formula	space group	case	functional	remark	result	observed
PbCdSe2	P4mm	-	r2SCAN+rVV10	-	calculated bandgap 0.00 eV	-
BiTaO4	I4_1/a	-	GGA-PBEsol	-	E_f -2.26 eV atom⁻¹	-
ordered InP0.75As0.25	R3m	-2% biaxial strain in the (0001) plane	GGA-PBEsol	-	ε⊥ (normal to the (0001) plane) 1.252 %	-
1T-VSe2	P-3m1	on the lattice of PtSe2	DFT-LDA	-	density of states N(E) averaged over approximately EF ± 0.2 eV 1.190 states/eV per atom; avg. Fermi velocity vF 2.033 10⁵ m/s; spin polarization P close to the Fermi level 78.43 %; largest single-site spin moment (m_max) 1.494 μ_B	-
MoReSe4	R3m	on the lattice of MoReS4	rev-vdW-DF2	-	avg. NN distance rNN 2.507 Å; ⟨dNN⟩ (Se site, 3-fold coordination) 2.509 Å	-
Cd2HgS2Se	P3m1	-	Stillinger-Weber (force field)	-	volume 25.8 Å³ per atom	-
Li2ZnGeO4	C2/m	-	SevenNet-l3i5 (machine-learned potential)	-	volume 9.4 Å³ per atom	-
ordered Sr0.5Ca1.5ZnN2	Amm2	+1.5% biaxial strain in the (001) plane, other dimensions held	LAK	-	calculated minimum direct band gap 1.299 eV	-
CuPt	Pm-3m	-	PET-MAD-S 1.6 (machine-learned potential)	-	E_f -0.13 eV atom⁻¹	-
ordered SnS0.2Te0.8	I4/mmm	+1% biaxial strain in the (001) plane, other dimensions held	GGA-PBE	-	strain-induced change in total energy 2.201 meV atom⁻¹; average in-plane stress (σxx + σyy)/2 (tensile > 0) 1.108 GPa	-
TiSnSe4	P-3m1	+1% biaxial strain in the (0001) plane	PBE+D3(BJ)	-	volume 23.4 Å³ per atom	-
CdZnSSe	P3m1	at 1 GPa	GGA-PBE	-	unit-cell parameter a 4.080 Å; unit-cell parameter c 13.53 Å; mass density 4.920 g/cc; avg. NN distance rNN 2.461 Å; shortest Zn nearest-neighbour distance 2.344 Å; maximum first-shell bond length around zinc 2.491 Å	-
In4GaAl3N8	Cm	-	GGA-PBE	-	direction-averaged hole mass mh (harmonic mean) 0.388 m0	-
PbSnTi2O6	P4/mmm	-	mBJ	-	calculated minimum direct band gap 1.508 eV	-
Cs2YAgCl6	P4/mmm	P4/mmm order with 33% unlike pairs	GGA-PBEsol	-	volume 30.6 Å³ per atom	-
ordered W0.5Mo0.5N	Imm2	+1.2% uniaxial strain along [010]	MACE-MPA-0 (machine-learned potential)	-	volume 9.9 Å³ per atom	-
δ′-NbN	P63/mmc	+0.8% uniaxial strain along [0001]	PET-MAD-S 1.6 (machine-learned potential)	-	strain-induced change in total energy 1.166 meV atom⁻¹; σ (uniaxial, tension positive) 4.515 GPa	-
cubic LaCoO3	-	-	AM05	doubtful	magnetic moment 0.29 μB/atom	LaCoO3 (perovskite, pseudocubic): saturation moment per atom 0.7 μB (10 K, per Co, at 25 kOe in plane; epitaxial film, tensile-strained on SrTiO3/Si(100), SQUID magnetometry)
ilmenite CoMnO3	-	-	AM05	-	density of states N(E) averaged over approximately EF ± 0.2 eV 0.579 states/eV per atom; largest single-site spin moment (m_max) 2.458 μ_B	-
Zr3GeO8	C2/m	on the lattice of Sn3GeO8	PBE+rVV10L	-	direction-averaged hole mass mh (harmonic mean) 2.110 m0	-
ordered NaAuSe0.5Te0.5	P4mm	-	GGA-PBEsol	doubtful: it includes the strain energy of another functional's geometry	E_f -0.40 eV atom⁻¹	-
Ga2AsBi	P-4m2	-2.25% biaxial strain in the (110) plane	r²SCAN	-	calculated bandgap 0.00 eV	-
Chevrel-phase Mo6TlS8	-	-	r²SCAN	-	volume 19.5 Å³ per atom	-
LaFe9In2	P4/mbm	-	GGA-PBE	-	largest single-site spin moment (m_max) 2.520 μ_B	-
W2BSi	P-6m2	-	GGA-PBE	-	calculated bandgap 0.00 eV	-
Sc6HgAlC2	P4/mmm	-2.25% biaxial strain in the (001) plane	GGA-PBEsol	-	ε⊥ (normal to the (001) plane) 1.029 %	-
SnGeSi4O12	C2	-0.8% biaxial strain in the (001) plane	GGA-PBEsol	-	volume 13.4 Å³ per atom	-
HfMoCAs	P3m1	-	GGA-PBE	doubtful: it includes the strain energy of another functional's geometry	E_f -0.28 eV atom⁻¹	-
Au3CuSn4	C2/m	-1% biaxial strain in the (001) plane	r²SCAN	-	unit-cell parameter a 13.02 Å; b-axis lattice constant 4.294 Å; unit-cell parameter c 7.483 Å; mass density 10.79 g/cc; avg. NN distance rNN 2.717 Å; shortest Au nearest-neighbour distance 2.603 Å	-
ZrSi2N4	R3m	+1.2% biaxial strain in the (0001) plane	GGA-PBEsol	-	volume 10.4 Å³ per atom	-
Mo2SeTe3	-	sheet, +1% uniaxial strain along a shortest lattice vector, other dimensions held	GGA-PBE	doubtful	electron affinity 4.02 eV	-
Sn2PtS5Se	Cm	+3% biaxial strain in the (100) plane, other dimensions held	PBE+D3(BJ)	-	direction-averaged hole mass mh (harmonic mean) 0.540 m0; strain-induced change in total energy 11.35 meV atom⁻¹; average in-plane stress (σxx + σyy)/2 (tensile > 0) 2.697 GPa	-